Q: What does GGA-PBEsol give for Co (P6$_{3}$/mmc) (biaxial tension, ε$_{xx}$ = ε$_{yy}$, σ$_{zz}$ = 0, z ⊥ (10$\bar{1}$0)) (remark: past the first instability in PBEsol)?
A: The in-plane Cauchy stress (σ$_{1}$ + σ$_{2}$)/2 under 8% biaxial strain is 23.4 GPa, the in-plane Cauchy stress (σ$_{1}$ + σ$_{2}$)/2 under 10% biaxial strain is 24.8 GPa, the in-plane Cauchy stress (σ$_{1}$ + σ$_{2}$)/2 under 11.4% biaxial strain is 25.2 GPa, the in-plane Cauchy stress (σ$_{1}$ + σ$_{2}$)/2 under 12% biaxial strain is 25.2 GPa, the in-plane Cauchy stress (σ$_{1}$ + σ$_{2}$)/2 under 13% biaxial strain is 24.7 GPa and the in-plane Cauchy stress (σ$_{1}$ + σ$_{2}$)/2 under 14% biaxial strain is 25.7 GPa.